Simulation summary

| crystal | space group | case | method | remark | result |
|---|---|---|---|---|---|
| pristine Rh(111) | - | ordered monolayer of the thiol C2H6S (R-SH → RS* + ½ H2, R = ethyl), 4.6 molecules/nm², 2 per cell | r²SCAN+rVV10 on rev-vdW-DF2 geometries | not checked against measurements | monolayer formation energy per molecule from the uncoated substrate and the vapor (negative values favorable) -2.19 eV; Φ_bare 5.25 eV |
| NbCl5 adsorbed on Si-terminated NbSi2(10-12) precovered with 3.3 N(CH3)2 per nm² | - | 1.53 nm² cell | rev-vdW-DF2 | this method missed its lab check on clean surfaces; the layer rearranges into a higher form than its reference, and a lower one may exist; the search may have missed a lower arrangement of the layer | adsorption energy, with more negative values meaning stronger binding -1.55 eV |
| amorphous indium-zinc oxide (1:2 In:Zn) | - | O atom (bonded to 1 In and 3 Zn; 2.54 Å from the defect) at an O vacancy holding one H (charge -1; as H on metal; the missing O was bonded to 4 Zn; nearest metals Zn at 1.6 Å, Zn at 1.6 Å, Zn at 1.8 Å, Zn at 2.1 Å and Zn at 3.3 Å) | LAK on r²SCAN geometries | such values missed their lab check; a learned potential made the glass; it may ionize in a larger cell; metals trap two of the electrons, and in HSE06 such forms are almost never as stable as charge +1 | ¹⁷O quadrupolar coupling constant C_Q 1.97 MHz |
| beta-Ga2O3 | - | Bi(Ga) defect, neutral defect on the octahedrally coordinated Ga site, orientation-averaged | HSE06 (partly with r²SCAN force constants) + T-matrix and Boltzmann transport | the same calculation in r2SCAN missed its lab check | defect concentration at which κ_latt(300 K) is 10% below its defect-free value 1.5e+19 per cm³; defect concentration at which κ_latt(300 K) is 50% below its defect-free value 3e+20 per cm³ |
| amorphous gallium-zinc oxide (5:1 Ga:Zn) | - | O atom (bonded to 3 Ga; 3.36 Å from the defect) at an O vacancy (charge +2; the missing O was bonded to 3 Ga; nearest metals Ga at 1.8 Å, Ga at 1.9 Å, Ga at 2.6 Å, Ga at 3.2 Å and Ga at 3.3 Å) | r2SCAN | not checked against measurements; a learned potential made the glass; includes a lasting rearrangement of the glass; without the cell's charged background, about 0.2 eV higher per unit of positive charge; with the core hole its sign may differ | O 1s binding energy shift without final-state effects, relative to the O average in the defect-free film 0.58 eV; initial-state chemical shift of the O 1s XPS binding energy from the same atom's defect-free value 0.22 eV |
| reaction Ru(PhEt)(chd)* → Ru(chd)* + PhEt* on Ru(10-15) precovered with 1.2 PhEt per nm² | - | 1.69 nm² cell, PhEt: ethylbenzene, chd: 1,3-cyclohexadiene | r²SCAN+rVV10//rev-vdW-DF2 | the same calculation in rev-vdW-DF2 missed its lab check on clean surfaces' barriers; the saddle has no imaginary mode on a rigid slab | transition-state energy relative to the gas-phase reactant -5.26 eV |
| Ge(100)-(2×1), with one OH and one H on each dimer, and every OH on the same side of the row | - | C atom (in C4H13N2Si; bonded to 3 H and N; one of 4 alike) of the adsorbed product of the step O-H* + SiH(NMe2)3 → O-SiH(NMe2)2* + HNMe2, coverage 0.78 per nm² | PBEsol ΔSCF on r²SCAN+rVV10 geometries | its lab check passed, but had no case like this; the product may have lower forms | BE(C 1s) relative to E_vac of the surface prior to adsorption (single-line experimental calibration) 290.54 eV |
| oxygen vacancy (V_O) in the vicinity of the GeO2/Ge(001) interface | - | 0.6 Å into the amorphous GeO2 from interface 1, total charge 0, reaction: among the atoms of Ge-Ge + HCl, a step that breaks Ge-Ge and O-H and forms Ge-Cl, Ge-O, Ge-H and Ge-O | HSE06 | one path at one site in one model; a more direct path may be much lower; may include a change elsewhere in the stack; not checked against measurements | forward barrier height 0.59 eV; reverse activation energy 2.27 eV |
| amorphous In-Ga-Zn oxide (In:Ga:Zn = 1:3:6) | - | Ga atom (bonded to 4 O at 1.82 to 1.88 Å), defect-free, quenched sample 5 | r²SCAN with semicore states | such values missed their lab check; a learned potential made the glass | ⁷¹Ga QCC (C_Q) -13.3 MHz |
| amorphous In-Ga-Zn oxide (In:Ga:Zn = 1:4:1) | - | O atom (bonded to 1 In and 2 Ga; 3.48 Å from the defect) at interstitial H (charge -1; as a hydroxyl; nearest metals Ga at 2.3 Å, Ga at 2.4 Å, Ga at 2.6 Å, Ga at 2.7 Å and Ga at 2.8 Å) | r2SCAN | not checked against measurements; a learned potential made the glass; metals trap two of the electrons, and in HSE06 such forms are almost never as stable as charge +1; includes a lasting rearrangement of the glass; without the cell's charged background, about 0.2 eV higher per unit of positive charge; with the core hole its sign may differ | O 1s binding energy shift without final-state effects, relative to the O average in the defect-free film 0.23 eV; initial-state chemical shift of the O 1s XPS binding energy from the same atom's defect-free value 0.03 eV |
| SiH2Cl adsorbed on the Si-terminated NiSi2(111) surface pre-covered by 9.5 Cl nm⁻² | - | 1.15 nm² surface supercell | rev-vdW-DF2 | the surface itself rearranges; the layer rearranges into a higher form than its reference, and a lower one may exist | d_min(Si_ads-Si_surf) 2.44 Å; Si–H bond distance in the adsorbate 1.48 Å; Si–Cl bond distance in the adsorbate 2.07 Å |
| the aqueous oxidation of the Si-Si bond of Si(AsH2)(SiH3)(OH)-SiH3 (a cluster model of silicon with arsenic) by H2O2 | - | 3 further explicit waters, etchant at 1 mol/L, multistep oxidation | ωB97M-V/C-PCM//B3LYP-D4 | this method missed its lab check; in ωB97M-V/SMD it lies below a neighboring minimum, so is no barrier from that side | relative Gibbs energy of TS2 (hydrogen transfer, 25 °C, separated reactants as zero) 83.4 kJ mol⁻¹ |
| amorphous indium-gallium oxide (1:1 In:Ga) | - | O atom (bonded to 3 Ga; 3.24 Å from the defect) at an O vacancy holding one H (charge -1; as H on metal; the missing O was bonded to 3 In and 1 Ga; nearest metals In at 1.6 Å, Ga at 1.7 Å, In at 2.4 Å, In at 2.4 Å and Ga at 3.6 Å) | r2SCAN | not checked against measurements; a learned potential made the glass; metals trap two of the electrons, and in HSE06 such forms are almost never as stable as charge +1; without the cell's charged background, about 0.2 eV higher per unit of positive charge; with the core hole its sign may differ | O 1s binding energy shift without final-state effects, relative to the O average in the defect-free film 0.87 eV; initial-state chemical shift of the O 1s XPS binding energy from the same atom's defect-free value -0.22 eV |
| GeH2(SiH3)-SiH3 + HO2⁻ reaction in aqueous solution (Ge–Si bond oxidation, SiGe cluster model) | - | extra explicit H2O: 4, etchant: 1 mol/L, reaction type: multistep oxidation | PBE0-D3(BJ)/SMD//B3LYP-D4 | this method missed its lab check | ΔG_RC relative to isolated reactants (T = 25 °C) 22.3 kJ mol⁻¹; G_rel of the 1st TS (forming Si–O bond, 25 °C, zero at separated reactants) 35.2 kJ mol⁻¹; ΔG for forming the first intermediate from the separated reactants at 25 °C, prior to bond cleavage 25.1 kJ mol⁻¹; free energy of the second transition state (Ge–Si bond breaking) relative to the isolated reactants at 25 °C 50.7 kJ mol⁻¹; Gibbs free energy of the second intermediate (bond cleaved, nothing in its place) relative to the separated reactants at 25 °C 25.4 kJ mol⁻¹; Gibbs energy of the third transition state relative to the separated reactants (Ge-O forms, O-O breaks and H transfer, 25 °C) 50.8 kJ/mol |
| amorphous gallium-zinc oxide (1:5 Ga:Zn) | - | O atom (bonded to 4 Zn at 1.83 to 2.02 Å), quenched sample no. 7, free of defects | r²SCAN with semicore states | such values missed their lab check; a learned potential made the glass; the sign means little, as η is near 1 | ¹⁷O quadrupolar coupling constant C_Q 1.63 MHz |
| a single C adatom on Mo(100) | - | - | transition-state theory on r²SCAN+rVV10 with PBEsol's prefactor | this method missed its lab check on barriers; probably depends on the cell's size; the slab's magnetism may be an artefact | hop frequency per pathway in the easiest direction at 25 °C 1.9e-17 s⁻¹; hop frequency per pathway in the easiest direction at 100 °C 1.8e-11 s⁻¹; hop frequency per pathway in the easiest direction at 250 °C 0.00013 s⁻¹; hop frequency per pathway in the easiest direction at 400 °C 0.78 s⁻¹ |
| zincblende GaSb | - | Sb(Ga) defect, spin magnetic moments of 0 and 1 μB in charge states +2 and +1, respectively | r2SCAN | such values missed their lab check | PL band width W(0 K) for electron capture by the +2 state 0.07 eV |
| SnS2 | P-3m1 | 1T polytype, in tension along [0001], other stresses relaxed | r²SCAN+rVV10 | - | strain perpendicular to both the pulling direction and [2-1-10] at 10% axial extension -0.3 %; strain perpendicular to both the pulling direction and [2-1-10] at 11.2% axial extension -0.3 %; strain perpendicular to both the pulling direction and [2-1-10] at 12.5% axial extension -0.3 %; strain perpendicular to both the pulling direction and [2-1-10] at 15% axial extension -0.3 %; strain perpendicular to both the pulling direction and [2-1-10] at 17.5% axial extension -0.3 % |
| F⁻-mediated aqueous cleavage, with NH4⁺, of the Si-Si bond of SiHF-Si on a cage edge, in a ten-atom silicon cluster model capped with H mimicking a (100) face | - | associative reaction path, 1 M etchant as a preformed complex, 3 added explicit waters | ωB97M-V/C-PCM//B3LYP-D4 | this method missed its lab check; the change with temperature is unreliable; B3LYP-D4 and ωB97M-V disagree, so the saddle may be misplaced | log₁₀(k_TST/s⁻¹) per bond (80 °C, [preassociated etchant] = 1 M) 3.1 |
| CF2C(O)CC(CF3)O* dissociating to CF3C(O)CC(CF)O* + F* on Al/Cu-terminated θ-CuAl2(101) | - | - | optB88-vdW//rev-vdW-DF2 | not checked against measurements | reaction energy relative to isolated adsorbed species, without coadsorbate interactions -1.52 eV |
| tungsten on the hafnium site near the a-HfO2/1L-WSe2 interface | - | 1.8 Å into the amorphous HfO2 from interface 1, at a site bonded to 5 O, Fermi level at the VBM of monolayer WSe2, against bcc W and hcp Hf | HSE06+D3(BJ) | one site in one model; includes a wider rearrangement of the stack; a hybrid's energy for a metal is a doubtful reference; not checked against measurements | defect formation energy E_f for q = +2 4.19 eV; defect formation energy E_f for q = +1 4.68 eV |
| Ni(CH3CH(CH3)NCHCHNC(CH3)CH3)(iPr-dad) adsorbed on Ni/Si-terminated NiSi(010) (axes b < a < c) | - | iPr-dad: 1,4-diisopropyl-1,4-diazabutadiene | RPBE//rev-vdW-DF2 | the same calculation in rev-vdW-DF2 missed its lab check; some starts fell apart, so it may be short-lived; may include a sideways shift of the top layer, which this method favours | formation energy w.r.t. Ni(s) + CH4(g) + NH3(g) + H2(g) 19.67 eV |
| amorphous Ga-Zn oxide (Ga:Zn = 1:2) | - | O atom (bonded to 2 Ga and 1 Zn at 1.82 to 1.90 Å), defect-free, quenched sample 3 | r²SCAN with semicore states | such values missed their lab check; a learned potential made the glass | ¹⁷O quadrupolar coupling constant C_Q 4.55 MHz |
| free-standing rutile (P42/mnm) TiO2(001) slab with 10 cation layers | - | 2×2 supercell, 8 HF adsorbed on each surface per 84 Å² cell | r²SCAN on r²SCAN+rVV10 geometries | not checked against measurements; sensitive to the arrangement of H | absolute electrostatic potential energy difference between the vacuum regions on either side of the slab 0.03 eV |
| elementary step SiH2Br2* + * → SiHBr2* + H* on Mo5Si3(110) with Si termination | - | - | optB88-vdW//rev-vdW-DF2 | the same calculation in rev-vdW-DF2 missed its lab check; it probably has a faster way to split; no saddle was found on the path | energy barrier of the proposed pathway from the adsorbed reactant 0.00 eV; apparent activation energy along the proposed path, relative to the reactant in the gas phase -1.38 eV |
| amorphous In-Ga oxide (In:Ga = 1:2) | - | O atom (bonded to 2 In and 2 Ga; 3.08 Å from the defect) at interstitial H (charge -1; as a hydroxyl; nearest metals Ga at 2.5 Å, Ga at 2.6 Å, In at 2.8 Å, In at 3.0 Å and In at 3.1 Å) | r2SCAN | such values missed their lab check; a learned potential made the glass; metals trap two of the electrons, and in HSE06 such forms are almost never as stable as charge +1; includes a lasting rearrangement of the glass | ¹⁷O quadrupolar coupling constant C_Q 1.72 MHz; quadrupolar asymmetry 0.75 |
| Si0.5Ge0.5(100)-(2×1), with one F on each dimer atom | - | etch step (*Ge)(*Si)GeF2 + HF(g) → (*Ge)GeF3 + *SiH (HF breaking the Ge-Si back bond; once the site has reacted with 1 F2), at the Ge that starts bonded to F at 1.72, F at 1.78, Si at 2.40 and Ge at 2.43 Å, whose 2.40 Å bond breaks, 1.22 nm² cell | r²SCAN+rVV10 | not checked against measurements; one random arrangement of the alloy | energy change on adsorption of the intact reactant (negative if bound) -0.57 eV; energy of reaction (infinitely separated reactants to product) -0.26 eV |
| reaction ZrCpCl3* → ZrCpCl2* + Cl* on Al-terminated D023-ZrAl3(110) | - | - | RPBE//rev-vdW-DF2 | - | E_TS − E_IS, with the adsorbed reactant as initial state 0.07 eV; transition-state energy relative to the gas-phase reactant -0.08 eV |
| Ir(CH2CHCH2)(CO)3* → Ir(CH2CHCH2)(CO)2* + CO* on CH2CHCH2-precovered Ir(111) (3.1 CH2CHCH2/nm²) | - | 1.61 nm² surface supercell | optB88-vdW//rev-vdW-DF2 | the same calculation in rev-vdW-DF2 missed its lab check on clean surfaces' barriers; the clean surface's value is doubtful; it binds differently on the clean surface | change in transition-state energy from the clean surface, with both energies relative to the gas 1.05 eV |
| zincblende ZnS(110) surface with one H2S adsorbed per surface Zn atom and 1/3 of the molecules dissociated to SH + H | - | band of the bend of SH bonded to Zn (one mode per cell) at the reacting site before the step S-H* + MoO2Cl2 → S-MoO2Cl* + HCl, 1.2 nm² supercell | r²SCAN+rVV10 | - | harmonic frequency 575 cm^-1; harmonic frequency with H replaced by D 417 cm^-1 |
| 4H-CSi | - | N(C)–C(Si) complex, 4H polytype, charge 0, spin 1/2, on the hexagonal site of C and the quasi-cubic site of Si, about Cs symmetry, nucleus: N with 3 Si at 1.77 Å, part of the defect, 2.76 Å from the atom with the most spin | r²SCAN on HSE06 geometries | - | quadrupolar coupling constant C_Q for nitrogen-14 -2.42 MHz; ∫(ρ↑ − ρ↓) dV over the atom's Voronoi cell 0.022 electrons |
| shorted capacitor of wurtzite Al0.67Sc0.33N (0001) on Al(111) and under Ru(0001) | - | 8 cation planes thick, ordered alloy with zigzag chains of the rarer cation, fcc Al and hcp Ru strained to fit the film, abrupt single-domain model, polarized away from the top interface, planes counted from the interface that the polarization points away from | r²SCAN+rVV10 | not checked against measurements | mean Bader charge per cation in cation plane 1 2.20 e; mean Bader charge per cation in cation plane 2 2.23 e; mean Bader charge per cation in cation plane 3 2.23 e; mean Bader charge per cation in cation plane 4 2.23 e; mean Bader charge per cation in cation plane 5 2.23 e; mean Bader charge per cation in cation plane 6 2.23 e |